Calculated properties

According to HSE06, the N–N complex (N_O–N_O) in cubic yttria (minimum-energy configuration at every charge state) (remark: not checked against measurements) has a V_rel (q = +3, EF = VBM) of 12.7 Å^3 and a charge-state +3 relaxation volume, Fermi level pinned to the conduction band edge of 26.6 Å^3. According to r²SCAN on HSE06 geometries, the S–Fe complex (S_N–Fe_Ga) in gallium(III) nitride (GaN) (charge +1, spin 5/2, about C3v symmetry, nucleus: S with 3 Ga at 2.26 Å and 1 Fe at 2.29 Å, part of the defect, 2.29 Å from the atom with the most spin) (remark: the isotropic part lacks core polarization) has an isotropic component of the sulfur-33 hyperfine interaction of 13.3 MHz and a uniaxial hyperfine constant (A∥ − a)/2 of sulfur-33 of 2.11 MHz. According to r²SCAN on HSE06 geometries, N on O's site next to Zn on Al's site in α-Al2O3 [R-3c] (charge +1, spin 1/2, about C1 symmetry, nucleus: Al with 5 O at 1.86 to 1.96 Å and 1 N at 2.03 Å, 2.03 Å from the atom with the most spin) (remark: this charge is never the stable one) has a ²⁷Al quadrupolar coupling constant of 3.28 MHz and a spin-up minus spin-down electron count in the atom's Voronoi cell of -0.005 electrons. At the r²SCAN+rVV10 level, a Si atom (in C3H9Si; bonded to 3 C, and to 3 Co of the surface) of the adsorbed product of the step SiHMe3 → SiMe3* + H* on clean Co(0001) surface (at a coverage of 1.19/nm²) (remark: the product may have lower forms) shows a bonded Si–C distance of 1.90 Å, a shortest Si–Co bond length to the surface of 2.56 Å, a d_max(Si–Co_surf) of 2.59 Å and a z coordinate relative to the highest non-hydrogen atom of the slab without adsorbate of 2.2 Å. At the DD-RSH-CAM level, an Er substitutional on Si (Er_Si) in silicon carbodiimide nitride (Si2CN4) [Aea2] (remark: this method missed its lab check; 4f levels left out) shows a charge-state transition level (0/1-) referenced to the VBM of 1.69 eV and a charge-state transition level (0/1-) under the CBM of 5.77 eV. According to r²SCAN, Mg at the Σ3 (111)[1-10] symmetric tilt grain boundary in bcc W (substituting on the most compressed W site, one solute atom per 0.70 nm²) (remark: this method missed its lab check) has an E_seg vs. substitutional solute in bulk W (E_seg < 0: segregation favored) of 0.15 eV. According to r²SCAN on r²SCAN+rVV10 geometries, a Cl atom (bonded to Nb, and to 2 Ru of the surface) of intact adsorbed NbCl5 on Ru(0001), with a quarter layer of O in hcp hollows (2×2) (coverage 0.99 per nm²) has a ground-state q_Bader(Cl) of -0.47 e, a Bader charge on Cl in the core-hole state, including the charge of the hole of -0.02 e and an extra electrons in the adsorbate's Bader volumes with the core hole relative to the ground state (overestimate of charge transfer) of 0.68. According to LAK ΔSCF on r²SCAN geometries, an added O atom (bonded to 1 Hf at 1.97 Å and 3 Ti at 2.01 to 2.09 Å; 0.9 Å outside the electrode's outer plane) at interstitial O (0.9 Å outside the electrode's outer plane) in a stack of TiN(111)–monoclinic HfO2(001)–TiN(111) sandwich structure (remark: atoms' shifts narrowly missed their lab check; one small model of the interface; the oxide's binding energies are probably too high) has an O 1s BE (vs. EF, calibrated to one measured line) of 531.19 eV. At the HSE06 level, Tc on Ga's site in beta-Ga2O3 [C2/m] (charge +3, spin 1/2, on the Ga site with 4 O at a mean 1.84 Å, about Cs symmetry, nucleus: O with 1 Tc at 1.75 Å and 1 Ga at 2.18 Å, 1.75 Å from the atom with the most spin) shows a ¹⁷O A-tensor eigenvalue of smallest magnitude of 9.12 MHz, a ¹⁷O principal hyperfine coupling constant (middle by magnitude) of 9.60 MHz, a largest-magnitude principal value of the ¹⁷O hyperfine tensor of -27.9 MHz and an A_iso^core(¹⁷O) of 5.88 MHz. According to r²SCAN+rVV10, a ferroelectric Pca2_1 Hf0.5Zr0.5O2(001) film sandwiched between Ti-terminated TiN(111) electrodes under short-circuit conditions (8 cation planes thick, ordered alloy, rock-salt TiN strained to fit the film, abrupt single-domain model, polarization counted from cubic fluorite, polarized from bottom to top, with one added H atom between cation planes 1 and 2 from the bottom, one per 79 Å², neutral cell) (remark: not checked against measurements; the defect may be spread over several sites; the film became distorted at an interface) has a distance from the added H to the nearest Zr after relaxation of 1.94 Å, a distance from the added H to the nearest O after relaxation of 2.20 Å and a distance from the added H to the nearest Hf after relaxation of 2.63 Å. According to G0W0@ωB97X-D3(BJ)//ωB97X-D3(BJ), gaseous OsO3F2 (name: difluorotrioxoosmium) (remark: not checked against measurements) has an ionisation energy of occupied level 1, counted from the highest, degenerate levels grouped of 13.6 eV, an ionisation energy of occupied level 2, counted from the highest, degenerate levels grouped of 14.0 eV, an ionisation energy of occupied level 3, counted from the highest, degenerate levels grouped of 14.0 eV, an ionisation energy of occupied level 4, counted from the highest, degenerate levels grouped of 15.6 eV, an ionisation energy of occupied level 5, counted from the highest, degenerate levels grouped of 16.0 eV and an ionisation energy of occupied level 6, counted from the highest, degenerate levels grouped of 16.4 eV. At the r²SCAN molecular dynamics level, one impact of a neutral 5 eV Cl atom on unsupported monolayer h-BN (incident along the normal, on a line that passes 0.71 Å from B at the top and 0.73 Å from N at the top, slab at 0 K, at the moment of the greatest force on the projectile) (remark: one trajectory, not a mean) shows a force F exerted on the projectile of 11.1 eV/Å, an instantaneous distance of the projectile from the nearest boron atom of 1.67 Å, a vertical distance of the projectile below the host's top atom (negative above it) of -1.54 Å and a kinetic energy of the projectile of 0.95 eV.